Simulation summary

| Crystal | Symmetry | Method | Remark | Result |
|---|---|---|---|---|
| CuScO₂(11-22)/ZnSe(110) stack, lattice match 2 | - | r²SCAN+rVV10 | - | ideal work of separation 0.887 J m-2; shortest interfacial contact distance 1.92 Å; dipole potential step across the interface -0.573 eV |
| Re(10-10)/BP(100) stack | - | r²SCAN+rVV10 | - | shortest interfacial contact distance 2.14 Å; dipole potential step across the interface 0.185 eV |
| InAlAs₂(110)/YAs interface | - | r2SCAN | - | specific interface energy γ_i 0.608 J m-2 |
| InTaO₄(010) covered by InBO₃(10-11) | - | r²SCAN+rVV10 with HSE06 band edges | - | valence-band offset (InBO₃ minus InTaO₄) -0.0699 eV; conduction-band offset (InBO₃ minus InTaO₄) -0.669 eV |
| Ca₆In₂O | Fm-3m, no. 225 | r2SCAN | - | r²SCAN adhesion energy per unit area on magnesium (0001) 1.19 J m-2; r2SCAN interface energy with Mg(0001) 0.14 J m-2; W_ad/W_coh with Mg(0001) (r2SCAN) 0.972 |
| Be₂Ge₂SbP₃ | C2, no. 5 | HSE06 with spin-orbit coupling where it matters, at 300 K | - | density of states effective mass for electrons m_de with the HSE06 hybrid functional 0.50 mₑ |
| orthorhombic BaTiO₃(100) covered by KMgF₃(100), lattice match 4 | - | r²SCAN+rVV10 with HSE06 band edges | - | valence-band offset (KMgF₃ minus BaTiO₃) -2.33 eV; conduction-band offset (KMgF₃ minus BaTiO₃) 3.95 eV |
| TiS₂(0001) covered by CdF₂(111), lattice match 2 | - | r²SCAN+rVV10 with HSE06 band edges | - | valence-band offset (CdF₂ minus TiS₂) -3.01 eV; conduction-band offset (CdF₂ minus TiS₂) 1.60 eV |
| Fm-3m Au(110) on R-3m LaSb5O12(10-14) | - | r²SCAN+rVV10 | - | shortest interfacial contact distance 2.15 Å; dipole potential step across the interface -0.466 eV |
| AlAsP (P fraction 0.6875)/GaP heterojunction on a (001) GaP substrate | - | HSE06+SOC | - | conduction-band offset (GaP minus AlAs₀.₃₁₂₅P₀.₆₈₇₅) 0.595 eV; valence-band offset (AlAs₀.₃₁₂₅P₀.₆₈₇₅ minus GaP) -0.319 eV; calculated bandgap of AlAs₀.₃₁₂₅P₀.₆₈₇₅ 1.94 eV; calculated bandgap of GaP 2.22 eV |
| AuIr/amorphous HfO₂ | - | r2SCAN | a learned potential made the glass; this method failed a lab check: effective work function on HfO₂ | effective work function of the metal on the dielectric 4.71 eV |
| InSb(110)/CuInS₂(110) stack | - | r²SCAN+rVV10 | - | ideal work of separation 0.549 J m-2; shortest interfacial contact distance 2.58 Å; dipole potential step across the interface -0.339 eV |